When the (21-30) facet of Cr3Ta2Si (P63/mmc) (NSP calculation) is calculated with r²SCAN, the surface energy γ is 3.45 J m⁻².

We ran phonons at Γ and the response to a field (r2SCAN) on wurtzite-stannite CdCu2GeS4 and found that its static dielectric constant used in AMSET is 10.3 and its effective polar-mode energy Epo is 30 meV.

When Ta2K3O7 (I4/mmm) is calculated with r²SCAN, the enthalpy of formation is -2.60 eV atom⁻¹.

We ran strained cells' levels (r2SCAN, without spin-orbit coupling) on La2GeCl2 (P-3m1) and found that its hole deformation potential is 1.5 eV.

When the (10-13) facet of InSiTe3 (P-31m) is calculated with r2SCAN+rVV10, the surface energy γ is 0.24 J m⁻².

We ran r²SCAN on Mo2B3 (Cmcm) and found that its transport spin polarisation Pt (negative for minority spin) is 0.00 %, its smallest principal value of the plasma frequency tensor is 3.97 eV, its max. eigenvalue of the ωp tensor is 6.71 eV, its ρλ product is 8.8 10⁻¹⁶ Ω m², its ρ × λ (best axis) is 6.6 10⁻¹⁶ Ω m² and its ρλ figure of merit along the least favorable axis is 17.2 10⁻¹⁶ Ω m².

When Be4CdTe5 (I-4) (gap: HSE06, wavelength: 589, thickness: 500) is calculated with r2SCAN with independent particles and HSE06's gap, the polarization-dependent absorption edge shift is 0.03 eV, the absorption coefficient at 589 nm is 0.00 per μm, the maximum theoretical power conversion efficiency (PCE) of a solar absorber layer 500 nm thick is 1.3 %, the ε∞ (IPA) is 7.04 and the Abbe coefficient is 13.0.

When CdAg2SiS4 (Pmn21) is calculated with HSE, the min[E_CB2(k) − E_CB1(k)] for k near the CBM (HSE06, up to 5 eV) is 1.16 eV.

We ran r²SCAN on Cu3K3P2 (R-3m) and found that its rigidity modulus is 14 GPa and its elastic modulus is 36 GPa.

We ran r²SCAN on the (0001) facet of Rh6SrSi4 (P-6m2) and found that its surface energy γ is 1.99 J m⁻².

When wurtz-stannite CdLi2GeS4 is calculated with r²SCAN, the enthalpy of formation is -1.00 eV atom⁻¹.

We ran r²SCAN on Sc3SiSe2 (C2/c) and found that its B0 is 84 GPa.

When NiHf4P (I422) is calculated with r²SCAN, the mean atomic volume is 17.7 Å³/atom.

We ran r²SCAN on the (11-1) facet of Zr8O3N (P2/m) and found that its surface energy γ is 2.03 J m⁻².

When Ti3GeO8 (I-42m) is calculated with DD-r2SCANH with spin-orbit coupling, the calculated band-gap energy is 4.36 eV.

When CoThC2 (Amm2) is calculated with r²SCAN, the rigidity modulus is 98 GPa and the elastic modulus is 251 GPa.

We ran Boltzmann equation in the hybrid HSE06+D3 on Sn3Te4 (R-3m) (remark: without scattering by electrons; metallic, and in good metals electrons carry most of the heat; the lattice part leaves out scattering by electrons, so may be too high) and found that its highest-to-lowest directional ratio of lattice thermal conductivity κl at 300 K obtained by solving the BTE with HSE06 is 2.14, its lattice contribution to the thermal conductivity at 300 K, minimized over direction (Boltzmann equation, HSE06 hybrid functional) is 1.18 W m⁻¹ K⁻¹ and its mean phonon thermal conductivity at 300 K from Boltzmann transport with the HSE06 hybrid functional is 2.08 W m⁻¹ K⁻¹.

When Mg3Se2S (P-3m1) is calculated with HSEsol, the calculated band-gap energy is 2.79 eV.

When Sc5O6 (C2/m) (spin-orbit: if heavy) is calculated with r²SCAN, the Allen–Dynes logarithmic average frequency is 37.9 meV, the intrinsic London penetration depth from r²SCAN, with any correction for spin-orbit coupling is 50 nm, the r2SCAN superconducting coherence length in the clean limit, including any spin-orbit correction is 1116 nm and the electron–phonon coupling constant times mean square phonon energy (r2SCAN, including any spin–orbit correction) is 681 meV².

When Ca2La2MgTi3O12 (P1) is calculated with HSE06, of the electrons alone, at long wavelengths, the refractive index anisotropy (Δn) is 0.032 and the refractive index (RI) is 2.149.

We ran r2SCAN+U+rVV10 on ScTe2 (Pnma) and found that its rigidity modulus is 16 GPa and its elastic modulus is 42 GPa.

We ran AMSET without the carriers' screening of phonons (r2SCAN's bands fitted to HSE06's, with spin-orbit coupling) on GaLaTe2 (R-3m) (temperature: 900, bands: hse06, carriers: electrons, doping: 19) and found that its AMSET-calculated electron mobility μe at 900 K is 9 cm²/(V s), its electron drift mobility along the second-best axis at T = 900 K from AMSET is 11 cm²/(V s), its POP share of the total electron scattering rate at 900 K (pure crystal) is 96 %, its electron POP scattering rate at 900 K (undoped crystal) is 375.4 per ps, its μn from AMSET at 900 K and 10¹⁹ electrons/cm³ is 8 cm²/(V s) and its electron conductivity σn at 900 K (10¹⁹ electrons/cm³, AMSET) is 14 S/cm.

When Ca6MnAl(BO3)6 (P-1) is calculated with r2SCAN+U, the B0 is 96 GPa.

We ran r²SCAN on Zn2Au (I4/mmm) and found that its enthalpy of formation is -0.17 eV atom⁻¹.